First-principles data

We ran LDA on YZrP2 (P4/mmm, no. 123) and found that its DOS near EF (about ±0.2 eV) is 0.335 states/eV per atom and its average electron speed at the Fermi level is 7.292 10⁵ m/s. We ran r2SCAN on SrAgO2 (P4/mmm, no. 123) and found that its DOS near EF (about ±0.2 eV) is 0.151 states/eV per atom, its average electron speed at the Fermi level is 8.482 10⁵ m/s, its G_Hill is 52.38 GPa, its Young's modulus (Voigt–Reuss–Hill average) is 134.9 GPa, its elastic stiffness constant C11 is 273.0 GPa and its elastic stiffness constant C12 is 118.4 GPa. We ran HISS on FeIr7 (Fm-3m, no. 225) (at 15 GPa) (remark: not the ground state) and found that its DOS near EF (about ±0.2 eV) is 0.545 states/eV per atom, its electron spin polarization in an energy window around EF is 0.40 % and its maximum site-projected spin moment is 3.760 Bohr magnetons. When BaNi2Si2N (I4/mmm) is calculated with r2SCAN+SOC, the DOS near EF (about ±0.2 eV) is 0.422 states/eV per atom. We ran PBEsol on Co2GaGe (Fm-3m, no. 225) (+4.5% biaxial strain in the (001) plane) and found that its DOS near EF (about ±0.2 eV) is 0.641 states/eV per atom, its average electron speed at the Fermi level is 2.999 10⁵ m/s, its electron spin polarization in an energy window around EF is -4.64 %, its maximum site-projected spin moment is 0.584 Bohr magnetons, its energy relative to the unstrained structure is 34.99 meV atom⁻¹ and its mean in-plane stress σ∥ (positive = tensile) is 9.809 GPa. When TaWSe3Te (P3m1, no. 156) (+3% shear strain between [0001] and [1-100]) is calculated with HSE06+D3(BJ), the DOS near EF (about ±0.2 eV) is 0.428 states/eV per atom, the energy relative to the unstrained structure is 1.297 meV atom⁻¹ and the shear stress τ is 0.626 GPa. We ran HSE06 on rutile MoO2 (P42/mnm) and found that its DOS near EF (about ±0.2 eV) is 0.075 states/eV per atom and its electron spin polarization in an energy window around EF is 100 %. We ran r2SCAN on ordered Sn0.375Si0.125Ge0.5 (Amm2, no. 38) (-0.5% biaxial strain in the (100) plane) and found that its DOS near EF (about ±0.2 eV) is 0.045 states/eV per atom, its energy relative to the unstrained structure is 0.527 meV atom⁻¹ and its mean in-plane stress σ∥ (positive = tensile) is -0.648 GPa.